Computed values

Task: estimate the RPBE result for Al-decorated Σ5 (310)[001] symmetric tilt GB in face-centred cubic Rh (with 1.09 solute atoms per square nanometre) (remark: the same calculation in r2SCAN missed its lab check).
Answer: segregation energy at the most favorable segregation site, referenced to the lowest-energy bulk Rh site (negative means segregation is favorable) -0.16 eV